In$_{2}$BiO$_{5}$ (indium bismuth oxide) [C2/c], (100) slab, film thickness 10.3 Å; r2SCAN; average nearest-neighbor distance 2.104 angstrom; slab thickness d between the centres of the outermost atoms 9.002 angstrom; min. internuclear distance 2.034 angstrom
NaLi$_{2}$CrO$_{4}$ (sodium lithium chromium oxide) [I$\bar{4}$2m], point defect $\mathrm{Mg_{Na}}$, on 1 of 4 sublattice sites; HSE06 (remark: doubtful: it includes the strain energy of another functional's geometry); substitutional energy -1.08 eV
Li2CaAg2As2 [R-3m], (10-11) surface, 11.2 Å film; r2SCAN; IP 3.63 eV
NaO [Immm], (100) surface, 12.5 Å film; r2SCAN; surface formation energy 0.73 J m-2
SrSbO2Cl [P21/m], (010) surface, 8.3 Å film; PBEsol; surface formation energy 0.44 J m-2
KLiHgF$_{6}$ (potassium lithium mercury fluoride) [P312], neutral point defect $\mathrm{K_{i}}$, 27-atom supercell, elemental reference states; PET-OMAD-S (machine-learned potential); ΔE$_{f}$ -5.09 eV
VCo3 [Pm-3m], W substituting for V, 1 in 8; r2SCAN+SOC; substitutional energy 0.63 eV
Sr$_{2}$FePbO$_{6}$ (strontium iron lead oxide) [P2$_{1}$/c], neutral point defect $\mathrm{H_{i}}$, 40 atoms per supercell; PBEsol (remark: not the ground state); DOS within ~0.4 eV of E$_{F}$ 0.286 states/eV per atom; near-E$_{F}$ spin polarization -49.97 %; net μ$_{spin}$ per cell 12.38 μ_B; max. atomic spin moment m$_{s}$ 2.467 μ_B
FeNbGe$_{2}$ (iron niobium germanide) [P4/nmm]; PBEsol; volume per atom 14.9 Å³ per atom
Al$_{2}$Ge$_{2}$O$_{7}$ [P2$_{1}$/c], (010) slab, film thickness 14.4 Å; HSE06; calculated lowest direct bandgap 4.999 eV
La$_{2}$Sb (lanthanum antimonide) [P4/nmm], (101) slab, film thickness 4.1 Å; HSE03; DOS within ~0.2 eV of E$_{F}$ 0.888 states/eV per atom
Zr$_{4}$GeC$_{2}$As, (11$\bar{2}$0) thin film, about 8 Å thick, with hafnium in place of the outermost zirconium; HSE06; DOS within ~0.2 eV of E$_{F}$ 0.280 states/eV per atom
TaW$_{2}$Mo intermetallic [Imm2]; vdW-DF3-opt1; calculated bandgap 0.00 eV
Hf$_{2}$ZrSn$_{2}$Se$_{10}$ (hafnium zirconium tin selenide) [P$\bar{3}$m1], neutral point defect $\mathrm{Se_{Sn}}$, 45-atom supercell, elemental reference states; r2SCAN+rVV10 (remark: doubtful: it includes the strain energy of another functional's geometry); ΔE$_{f}$ 1.93 eV
NaHf$_{2}$N$_{3}$ (sodium hafnium nitride) [P$\bar{3}$m1], point defect $\mathrm{Ag_{Na}}$, on 1 of 4 sublattice sites; r2SCAN; substitutional energy 2.40 eV
Ba$_{2}$O (barium oxide) [P4/nmm], (100) slab, film thickness 7.6 Å; r2SCAN+SOC; calculated bandgap 0.00 eV
SrLa$_{3}$Zn$_{2}$ intermetallic [P4/mmm], (101) slab, film thickness 10.9 Å; HSEsol (remark: doubtful: it includes the strain energy of another functional's geometry); surface formation energy 0.85 J m-2
Gd2Ti2O7 [Fd-3m], Sr substituting for Gd, 1 in 8; r2SCAN; net μ$_{spin}$ per cell 48 μ_B; max. atomic spin moment m$_{s}$ 6.893 μ_B
HfFeGe (hafnium iron germanide) [I4/mmm], (001) slab, film thickness 13.1 Å; PBEsol; DOS within ~0.2 eV of E$_{F}$ 0.723 states/eV per atom; near-E$_{F}$ spin polarization -29.07 %; max. atomic spin moment m$_{s}$ 0.656 μ_B
L21 Co$_{2}$FeAl, point defect $\mathrm{Ti_{Al}}$, on 1 of 8 sublattice sites; LDA; DOS within ~0.4 eV of E$_{F}$ 0.728 states/eV per atom; net μ$_{spin}$ per cell 38.81 μ_B; max. atomic spin moment m$_{s}$ 2.691 μ_B
MnIr$_{7}$ intermetallic [I4/mmm], neutral point defect $\mathrm{V_{Ir}}$ (site 3 of 3), 32 atoms per supercell; r2SCAN; DOS within ~0.4 eV of E$_{F}$ 0.888 states/eV per atom; net μ$_{spin}$ per cell 0.000 μ_B; max. atomic spin moment m$_{s}$ 3.790 μ_B
V$_{3}$Al intermetallic [Pm$\bar{3}$n], point defect $\mathrm{Li_{Al}}$, on 1 of 8 sublattice sites; PBEsol; DOS within ~0.4 eV of E$_{F}$ 1.464 states/eV per atom; net μ$_{spin}$ per cell 0.000 μ_B; max. atomic spin moment m$_{s}$ 0.000 μ_B
pseudobrookite-type Al$_{2}$TiO$_{5}$, point defect $\mathrm{Ru_{Ti}}$, on 1 of 6 sublattice sites; r2SCAN; substitutional energy 7.68 eV
ZnAlSbTe [R3m]; PBEsol; conduction-band effective mass 0.11 m_0
ZrCr6P4 [P-6m2]; AM05 (remark: doubtful: it includes the strain energy of another functional's geometry); E$_{form}$ -0.65 eV/atom
TaPd$_{6}$Bi intermetallic [P4/mmm], point defect $\mathrm{Cd_{Pd}}$ (next to 8 Pd and 4 Ta), on 1 of 24 sublattice sites; HSE12s; DOS within ~0.4 eV of E$_{F}$ 0.484 states/eV per atom
In$_{6}$GaPAs$_{6}$ [Imm2], point defect $\mathrm{Mg_{In}}$ (site 4 of 6), on 1 of 12 sublattice sites; HSE06 (remark: doubtful: it includes the strain energy of another functional's geometry); substitutional energy 0.40 eV
Ag$_{3}$BrI$_{2}$ [Imm2], (010) slab, film thickness 6.7 Å; PBEsol; surface formation energy 0.10 J m-2
ordered Ta$_{0.5}$Nb$_{1.5}$Co$_{3}$Cu [Cm], neutral point defect $\mathrm{Ta_{Nb}}$ (next to 10 Co, 2 Cu, 3 Nb and 1 Ta), 36-atom supercell, elemental reference states; PBEsol; ΔE$_{f}$ -0.19 eV
Nb$_{4}$CoPt$_{3}$Ge$_{4}$ (niobium cobalt platinum germanide) [Pm]; r2SCAN; DOS within ~0.4 eV of E$_{F}$ 0.570 states/eV per atom; energy of mixing ΔE$_{mix}$ (reference states: NbCoGe and NbPtGe, both in space group Pnma) 0.654 meV/atom
KAg$_{3}$ZrSe$_{4}$ (potassium silver zirconium selenide) [P$\bar{4}$3m]; MACE-MPA-0+D3(BJ) (machine-learned potential); elastic tensor component C$_{11}$ 49.42 GPa; elastic tensor component C$_{12}$ 29.54 GPa; elastic tensor component C$_{44}$ -6.63 GPa
rhombohedral V$_{2}$O$_{3}$, (11$\bar{2}$0) slab, film thickness 4.8 Å; HSE06; IP 4.55 eV